Relaxed structures from a DFT study of In on P's site near the interface of Al2O3 on In-terminated InP(001)

They can include metastable forms and reference structures, such as a clean host or a free molecule. Learned potentials proposed many of the starting structures, and made any amorphous part.

A periodic cell (Al116H4In113O196P95, charge -2), relaxed in HSE06:
524
Lattice="11.8136 11.8136 0 -11.8136 11.8136 0 0.3338 0.4991 31.6408" pbc="T T T"
In -5.369 5.724 0.025
In 0.395 12.04 0.025
H 4.501 13.541 0.042
In -2.675 14.749 0
O -3.911 10.801 0.09
O 7.834 10.956 0.142
In -11.304 11.934 0.105
In -2.827 3.086 0.182
In -0.319 6.379 0.181
In -0.532 18.535 0.159
In 2.773 3.374 0.265
In 5.923 12.096 0.361
In -5.668 11.884 0.453
In 3.131 14.834 0.575
In -2.855 9.248 0.95
In -8.799 9.155 1.033
In 8.854 9.357 0.961
In 2.931 9.19 1.079
P 4.559 4.777 1.577
In -1.3 16.423 1.59
P -1.493 4.686 1.703
P -4.364 13.614 1.708
P 4.69 16.524 1.688
P 1.571 1.73 1.827
P -4.469 7.494 1.792
P 7.36 7.509 1.784
P 7.499 13.577 1.762
P 1.374 7.456 1.88
P -1.148 10.771 1.92
P 10.683 10.778 1.928
P 1.617 13.348 1.914
P 1.452 19.314 1.865
P 4.651 10.644 2.049
P -7.191 10.687 2.063
In 0.044 3.218 3.197
In 3.101 6.098 3.221
In -2.825 12.172 3.212
In -5.852 15.092 3.152
In -2.883 17.871 3.247
In 3.075 17.897 3.223
In -2.933 6.107 3.28
In 9.022 12.128 3.263
In 0.183 14.963 3.264
In 6.055 15.059 3.259
In -5.804 9.019 3.394
In 6.032 8.986 3.357
In 0.063 9.125 3.375
In 3.078 12.05 3.45
In -8.791 12.172 3.397
In 0.126 20.922 3.376
P 1.576 4.647 4.704
P -4.273 10.589 4.719
P 7.545 10.568 4.725
P -1.39 1.801 4.792
P -4.343 4.669 4.832
P -7.338 7.581 4.802
P -1.431 7.588 4.767
P 4.466 7.597 4.801
P -10.211 10.605 4.835
P -7.247 13.624 4.772
P -1.374 13.564 4.8
P 4.602 13.578 4.798
P 1.667 16.431 4.782
P -4.424 16.489 4.782
P -1.421 19.435 4.769
P 1.589 10.538 4.87
In 0.079 0.274 6.231
In 3.034 3.21 6.234
In 0.107 6.132 6.192
In -2.865 9.109 6.233
In 8.985 9.107 6.24
In 6.054 12.031 6.207
In -5.787 12.059 6.18
In 0.058 12.056 6.239
In -2.89 15.031 6.199
In 0.114 17.947 6.155
In -2.861 3.211 6.291
In 5.963 6.124 6.257
In -5.828 6.15 6.268
In -8.764 9.104 6.274
In 3.05 9.078 6.308
In 3.104 15.01 6.282
P 1.563 1.735 7.724
P -1.365 4.691 7.733
P 4.479 4.672 7.75
P -4.345 7.644 7.726
P 1.545 7.597 7.739
P 7.46 7.638 7.702
P -7.268 10.599 7.708
P -1.395 10.562 7.733
P 4.55 10.585 7.723
P 10.43 10.604 7.727
P -4.34 13.529 7.709
P 1.575 13.525 7.712
P 7.484 13.516 7.743
P -1.381 16.496 7.679
P 1.554 19.427 7.711
P 4.547 16.487 7.773
In 0.079 15.009 9.148
In -2.856 17.972 9.138
In 0.088 3.196 9.198
In 3.019 6.135 9.207
In -2.857 6.169 9.177
In -5.825 9.114 9.188
In 0.067 9.087 9.187
In 6 9.095 9.189
In 3.042 12.05 9.173
In -8.772 12.057 9.169
In -2.873 12.052 9.174
In 8.961 12.051 9.207
In -5.826 15.002 9.165
In 6.015 15.002 9.207
In 3.032 17.964 9.179
In 0.08 20.912 9.164
P -10.275 10.589 10.648
P -4.34 16.502 10.63
P 1.534 16.503 10.648
P -1.38 1.716 10.686
P -4.325 4.691 10.665
P 1.532 4.689 10.691
P -7.292 7.609 10.663
P -1.391 7.617 10.691
P 4.52 7.604 10.667
P -4.344 10.578 10.67
P 1.537 10.582 10.652
P 7.472 10.569 10.674
P -7.309 13.541 10.657
P -1.385 13.526 10.652
P 4.507 13.535 10.663
P -1.391 19.432 10.656
In -2.849 3.22 12.118
In 3.018 3.204 12.108
In 6.015 6.142 12.139
In -5.804 6.152 12.147
In -2.886 9.085 12.13
In 2.99 9.064 12.073
In 8.937 9.073 12.122
In 0.065 12.045 12.149
In -5.81 12.082 12.108
In 6.007 12.076 12.112
In -2.859 15.031 12.084
In 3.009 15.025 12.09
In 0.07 17.96 12.146
In 2.99 20.882 12.069
In 0.067 6.146 12.181
In 11.889 12.039 12.165
P -7.331 10.55 13.483
P 4.482 10.547 13.485
P 1.525 1.779 13.608
P 4.509 4.657 13.594
P 1.539 7.646 13.646
P -1.444 10.561 13.624
P 10.37 10.553 13.624
P -4.332 13.588 13.569
P 1.519 13.595 13.593
P 7.479 13.583 13.579
P -1.399 16.466 13.628
P 4.501 16.471 13.586
P 1.535 19.456 13.631
P -1.396 4.652 13.66
P -4.302 7.591 13.657
P 7.514 7.585 13.65
In -8.763 12.056 14.915
In 3.044 12.06 14.906
In 3.018 6.112 15.047
In -5.819 9.169 14.964
In 5.996 9.162 14.96
In 3.013 17.927 15.039
In -0.035 9.038 15.118
In -2.894 12.106 15.056
In 8.923 12.1 15.059
In -5.85 14.99 15.069
In 5.955 14.992 15.066
In -0.03 20.847 15.114
In 0.045 3.192 15.175
In -2.847 6.083 15.177
In 0.036 15.01 15.157
In -2.843 17.889 15.165
P 4.614 7.585 16.441
P 1.417 10.748 16.375
P 4.644 13.291 16.448
P 4.612 19.397 16.436
P 1.417 22.559 16.375
P -4.538 10.774 16.461
P 7.276 10.768 16.459
P -7.16 13.289 16.452
P 1.573 4.697 16.596
P -1.412 13.471 16.639
P 10.405 13.463 16.644
P -4.372 16.393 16.636
P 7.433 16.395 16.635
P 1.566 16.511 16.586
P -1.312 7.459 16.739
P -1.312 19.268 16.732
In 2.961 9.107 17.438
In 2.965 20.922 17.436
In -3.011 9.113 17.523
In 8.806 9.109 17.522
In 3.031 14.74 17.648
In -8.772 14.738 17.652
In -5.501 6.426 17.959
In 6.316 6.424 17.959
In 8.826 14.79 18.146
In 0.313 0.44 18.163
In 0.305 12.254 18.156
In -2.987 14.787 18.157
O 1.484 7.945 18.355
In 6.031 12.154 18.442
In 0.471 17.973 18.446
O 1.487 19.758 18.351
In 0.475 6.157 18.458
In -5.781 12.157 18.453
O -4.529 8.102 18.585
O 7.288 8.101 18.584
O 1.492 2.027 18.773
O 1.486 13.838 18.773
O -4.064 13.212 19.139
O 7.745 13.216 19.128
O -7.406 15.118 19.158
O 4.401 15.124 19.154
H -2.229 4.028 19.288
O -9.137 10.128 19.295
O 2.672 10.127 19.298
O -3.212 10.223 19.34
O 8.607 10.222 19.338
H -2.227 15.842 19.293
O 3.322 5.963 19.672
Al 1.296 8.993 19.738
O 4.3 12.479 19.742
O 3.322 17.784 19.673
Al 1.3 20.807 19.733
O -6.196 10.246 19.798
O 5.616 10.242 19.797
O -7.513 12.482 19.751
O 0.652 4.579 19.904
Al -4.697 9.284 19.904
Al 7.118 9.284 19.901
O 0.648 16.392 19.894
Al 4.548 4.807 20.004
O -0.41 9.331 19.987
Al 4.545 16.625 20.002
O -5.793 17.626 19.953
O 6.019 17.627 19.955
O -0.405 21.149 19.983
O -0.32 11.776 20.066
O 11.504 11.779 20.075
Al 1.085 2.906 20.233
Al 1.078 14.718 20.232
Al -1.745 10.634 20.313
Al 10.076 10.642 20.309
Al -7.856 10.834 20.315
Al 3.956 10.832 20.312
O -0.133 6.92 20.605
O -0.124 18.741 20.6
Al -7.47 14.029 20.744
Al 4.335 14.035 20.728
Al 7.922 13.227 20.936
O -0.442 2.451 20.997
Al -3.895 13.22 20.951
O -0.447 14.261 21.005
Al 3.025 6.782 21.145
O 2.229 8.311 21.088
O -5.604 13.98 21.116
O 6.206 13.99 21.107
Al 3.025 18.599 21.146
O 2.231 20.128 21.086
O 2.555 2.912 21.223
O 2.552 14.731 21.215
O -2.332 12.242 21.318
O 9.485 12.25 21.307
Al 0.377 5.474 21.39
O -4.709 8.216 21.364
O 7.108 8.212 21.361
Al 0.382 17.291 21.377
Al -5.667 6.698 21.528
Al 6.147 6.693 21.528
Al -0.892 8.31 21.479
Al -0.882 20.133 21.476
O -2.291 9.508 21.577
O -7.11 15.809 21.587
O 4.696 15.816 21.588
O -2.285 21.331 21.575
O -3.325 14.856 21.687
O 8.485 14.86 21.682
Al -0.487 12.581 21.767
Al 11.332 12.593 21.778
O -8.673 10.639 21.971
O 3.134 10.635 21.974
Al -1.604 3.234 22.121
O 2.044 5.625 22.127
O 4.485 6.875 22.125
O -4.554 11.949 22.132
O 7.259 11.951 22.105
Al -1.604 15.051 22.131
Al -5.167 15.465 22.119
Al 6.646 15.477 22.116
O 2.043 17.441 22.126
O 4.484 18.687 22.13
O -7.579 12.962 22.34
O 4.229 12.969 22.315
O -0.965 4.87 22.39
O -0.951 16.687 22.384
O -10.62 12.705 22.538
O 1.186 12.707 22.526
O -4.944 17.229 22.536
O 6.854 17.238 22.546
Al 3.006 4.054 22.588
O -2.006 7.36 22.614
Al 8.424 8.543 22.647
Al 2.108 9.237 22.615
Al 3.011 15.872 22.583
O -1.999 19.177 22.601
Al 2.118 21.06 22.608
Al -3.393 8.548 22.66
O 0.292 9.024 22.653
O 0.3 20.843 22.658
Al -5.906 12.864 22.816
Al 5.906 12.874 22.774
Al -2.908 11.512 23.004
Al 8.907 11.5 22.978
Al -9.007 12.118 22.992
Al 2.803 12.129 22.964
O -1.01 11.435 23.17
O 10.802 11.435 23.163
O -0.901 2.288 23.441
O -0.898 14.127 23.463
Al -1.665 5.995 23.645
O -5.366 14.468 23.565
O 6.438 14.47 23.553
Al -1.64 17.82 23.633
O 1.544 3.706 23.746
O 1.553 15.518 23.734
O 2.831 8.073 23.762
O -3.335 9.966 23.83
O 8.475 9.961 23.811
O 2.852 19.913 23.761
Al 0.97 2.022 23.945
O 4.085 4.718 23.871
Al 0.959 13.838 23.936
O 4.079 16.533 23.891
Al 3.752 6.529 23.968
O -4.262 7.689 23.997
Al -0.111 10.179 23.954
Al 3.777 18.365 23.969
O -4.248 19.487 23.992
Al -0.095 22.012 23.951
O -3.033 12.922 24.139
O 8.776 12.9 24.128
O 1.713 10.284 24.221
Al -4.646 17.801 24.237
O 1.732 22.128 24.205
Al -4.702 6.013 24.258
O -2.942 16.983 24.444
O -2.987 5.181 24.45
O 6.096 12.226 24.528
O -9.083 13.023 24.538
O 2.729 13.012 24.516
O -0.193 6.324 24.593
O -5.705 12.229 24.581
O -0.174 18.165 24.576
O 5.257 6.82 24.837
Al -4.534 13.538 24.79
Al 7.275 13.522 24.759
Al 1.103 16.909 24.815
O 5.268 18.674 24.845
Al 1.1 5.083 24.852
Al -1.595 13.486 25.127
Al 10.211 13.47 25.108
Al 2.311 8.916 25.231
Al 2.333 20.763 25.225
Al -3.713 8.939 25.267
Al 8.111 8.939 25.251
O 2.521 17.806 25.326
O 0.183 1.443 25.406
O 2.532 5.94 25.355
O -0.917 9.511 25.362
O 0.195 13.241 25.4
Al 4.953 16.279 25.406
Al -6.835 16.354 25.387
O 6.677 16.543 25.407
O -5.093 16.563 25.417
O -0.896 21.371 25.373
O 6.284 9.539 25.517
O -5.519 9.555 25.581
O -2.462 7.558 25.77
O -2.433 19.396 25.755
Al -3.402 4.121 25.91
Al -0.55 7.728 25.877
Al -3.338 15.948 25.932
Al -0.528 19.563 25.869
O -1.688 3.334 25.991
Al 5.33 8.151 26.018
Al 6.041 11.217 25.979
Al 3.624 13.13 26.04
O -1.626 15.162 26.049
Al -6.47 8.159 26.07
Al -5.777 11.237 26.064
Al -8.172 13.197 26.062
O -7.256 14.764 26.122
O -4.004 14.304 26.218
O 7.755 14.286 26.202
O 4.489 14.719 26.171
O 3.646 8.694 26.337
O 3.657 20.562 26.348
O 0.979 4.258 26.427
O 1.154 8.274 26.364
O 1.012 16.103 26.395
O 1.161 20.142 26.355
O -2.128 12.274 26.465
O 9.668 12.292 26.479
O 4.522 11.74 26.668
O -7.289 11.811 26.734
O 8.495 9.755 26.823
Al -1.628 10.497 26.837
Al 10.2 10.54 26.829
O -3.302 9.719 26.86
Al 0.71 0.988 26.983
O 4.425 5.32 26.982
Al 0.654 12.733 26.975
Al 2.536 17.013 27.048
O 4.403 17.097 26.976
Al 2.554 5.055 27.122
O 0.192 11.096 27.122
Al -0.455 3.592 27.243
O -0.806 6.485 27.202
O -5.328 7.411 27.248
O 6.473 7.503 27.242
O -0.795 18.298 27.194
O 0.227 22.998 27.185
Al -2.573 6.616 27.254
O 6.893 12.041 27.345
O 2.327 13.104 27.291
O -9.465 13.247 27.302
Al -0.363 15.411 27.304
Al -2.558 18.474 27.255
O -4.922 12.094 27.401
O -3.302 5.041 27.454
O -3.247 16.883 27.463
Al -3.421 13.099 27.602
Al 8.353 13.098 27.588
Al 2.546 8.019 27.723
Al 2.54 19.947 27.747
Al 4.634 15.361 27.938
Al -7.068 15.456 27.884
O -0.325 1.993 28.029
O -0.3 13.782 28.043
O 1.86 6.385 28.083
O 1.85 18.307 28.069
Al -4.202 8.857 28.24
Al 7.539 8.94 28.195
O 3.011 3.777 28.345
Al 5.501 6.34 28.269
O -1.069 9.365 28.331
O 2.896 15.731 28.349
Al 5.458 18.102 28.268
O -1.091 21.333 28.323
O 4.095 7.52 28.538
Al 5.407 11.898 28.501
O 4.096 19.354 28.514
Al 0.211 6.121 28.564
O -5.772 9.651 28.607
O 5.913 9.764 28.576
Al 0.379 10.255 28.637
Al -6.452 12.178 28.55
O 4.71 13.739 28.627
O -6.974 13.89 28.623
O -5.74 16.454 28.616
Al 0.208 18.012 28.588
O -3.059 19.385 28.613
O -3.038 7.462 28.667
O 8.388 14.483 28.728
O 5.992 16.37 28.669
Al 0.36 22.206 28.729
O -0.166 4.416 28.823
O 1.919 9.385 28.839
O -3.359 14.485 28.753
O 1.949 21.364 28.844
Al 3.057 13.185 28.924
Al -8.791 13.726 28.943
Al -4.026 16.061 28.923
Al 7.747 16.05 28.924
O 0.167 16.247 28.873
O -2.6 12.085 28.977
O 9.198 12.184 29.052
O 3.711 11.584 29.25
O -8.151 11.94 29.327
Al -1.091 12.887 29.409
Al 10.674 13.04 29.43
Al -6.688 8.53 29.562
Al 5.095 8.555 29.573
Al -1.911 20.37 29.584
Al -1.853 8.406 29.658
O -3.367 9.55 29.714
O 8.338 9.644 29.67
O 0.113 11.591 29.746
Al 1.695 15.578 29.685
O -0.447 19.09 29.726
O -0.383 7.109 29.811
O -5.78 7.045 29.942
O 6.095 7.131 29.913
O -0.018 23.527 29.888
Al 2.88 10.308 30.035
Al -8.824 10.508 29.979
Al -3.772 11.216 29.982
Al 8.033 11.305 30.049
O -5.372 12.031 30.024
O 6.424 12.051 29.988
O 1.694 2.134 30.134
O 1.933 13.847 30.07
Al 0.56 3.499 30.195
O -3.762 4.808 30.625
O -3.786 16.622 30.591
O -0.938 2.512 30.717
O -7.677 9.367 30.699
O 4.054 9.227 30.775
H -7.597 14.9 30.821
O -1.021 13.712 30.931
O 2.242 16.446 31.046
O 1.279 4.743 31.205
O -1.445 20.674 31.27
O -1.463 8.483 31.403
O -9.681 10.863 31.457
O 2.075 10.872 31.467
In -4.972 18.038 31.628
